Calculated properties

bare GaAs (110) substrate, surface As atom (bonded to 3 Ga, and to Hf of the adsorbate; 0.2 Å below the adsorbate-free surface's top heavy atom; one of 2 alike) beside intact adsorbed HfCl4, coverage 0.74 per nm² by HSE06 ΔSCF on r2SCAN+rVV10 geometries (remark: its lab check passed, but had no case like this) → As 3d5/2 CLS relative to the substrate component -0.10 eV
gaseous triethoxyarsine (As(OEt)3), As atom (bonded to 3 O), isolated molecule by r2SCAN ΔSCF on r2SCAN+rVV10 geometries (remark: its lab check passed, but lacked some of these elements) → EB(As 3d5/2) − EB(As 3d5/2 of As bonded to 3 H in gas-phase AsH3) 0.56 eV, initial-state term of ΔEB(As 3d5/2) relative to As attached to 3 H in AsH3 gas 1.29 eV, final-state effect on the As 3d5/2 core-electron binding energy shift from As bonded to 3 H in gaseous AsH3 -0.73 eV
Ir(111)-(2×2) with 0.25 ML of O in fcc sites, As atom (bonded to 3 H, and to Ir of the surface) of intact adsorbed AsH3, coverage 0.98 per nm² by PBEsol ΔSCF on r2SCAN+rVV10 geometries (remark: not checked against measurements) → As 3d5/2 chemical shift from arsenic bonded to 3 H in the free AsH3 molecule, vacuum-referenced by adding the adsorbate-free surface's work function -0.75 eV
bare Mo(110), As atom (bonded to 4 Mo of the surface) of reacted AsH3 (split into As (on Mo) and 3 × H (on Mo)), coverage 0.89 per nm² by RPBE ΔSCF on r2SCAN+rVV10 geometries (remark: not checked against measurements; other products may be lower) → As 3d5/2 chemical shift from arsenic bonded to 3 H in the free AsH3 molecule, vacuum-referenced by adding the adsorbate-free surface's work function -4.23 eV
bare RuAl(110), As atom (in AsH; bonded to H, and to 2 Ru and Al of the surface) of reacted AsH3 (split into AsH (on Al and Ru) and 2 × H (on Ru)), coverage 1.00 per nm² by RPBE ΔSCF on r2SCAN+rVV10 geometries (remark: not checked against measurements; other products may be lower) → As 3d5/2 chemical shift from arsenic bonded to 3 H in the free AsH3 molecule, vacuum-referenced by adding the adsorbate-free surface's work function -3.74 eV
bare non-crystalline InGaZnO4, As atom (bonded to 3 H, and to Zn of the surface) of intact adsorbed AsH3, coverage 0.86 per nm² by HSE06 ΔSCF on r2SCAN+rVV10 geometries (remark: not checked against measurements; one small patch, and a learned potential made the glass) → EB(As 3d5/2) − EB(As 3d5/2 of As bonded to 3 H in gas-phase AsH3) 0.83 eV
hydroxylated m-HfO2(-111) slab with 2.3 singly coordinated and 2.3 bridge-bonded OH groups per nm² of surface, As atom (bonded to 3 H, and to Hf of the surface) of intact adsorbed AsH3, coverage 0.76 per nm² by r2SCAN ΔSCF on r2SCAN+rVV10 geometries (remark: not checked against measurements) → EB(As 3d5/2) − EB(As 3d5/2 of As bonded to 3 H in gas-phase AsH3) -0.80 eV, initial-state term of ΔEB(As 3d5/2) relative to As attached to 3 H in AsH3 gas 0.74 eV, final-state effect on the As 3d5/2 core-electron binding energy shift from As bonded to 3 H in gaseous AsH3 -1.54 eV
O-precovered Ru(0001) (0.25 ML, hcp sites, 2×2), As atom (bonded to 3 H, and to Ru of the surface) of intact adsorbed AsH3, coverage 0.99 per nm² by PBEsol ΔSCF on r2SCAN+rVV10 geometries (remark: not checked against measurements; at best metastable, as a reacted form is lower) → As 3d5/2 chemical shift from arsenic bonded to 3 H in the free AsH3 molecule, vacuum-referenced by adding the adsorbate-free surface's work function -1.32 eV
gaseous tris(dimethylamino)arsine (As(NMe2)3), As atom (bonded to 3 N), isolated molecule by r2SCAN ΔSCF on r2SCAN+rVV10 geometries (remark: its lab check passed, but lacked some of these elements) → EB(As 3d5/2) − EB(As 3d5/2 of As bonded to 3 H in gas-phase AsH3) -0.84 eV, initial-state term of ΔEB(As 3d5/2) relative to As attached to 3 H in AsH3 gas 0.27 eV, final-state effect on the As 3d5/2 core-electron binding energy shift from As bonded to 3 H in gaseous AsH3 -1.11 eV
gaseous triethylarsine (AsEt3), As atom (bonded to 3 C), isolated molecule by RPBE ΔSCF on r2SCAN+rVV10 geometries (remark: its lab check passed, but lacked some of these elements) → EB(As 3d5/2) − EB(As 3d5/2 of As bonded to 3 H in gas-phase AsH3) -1.72 eV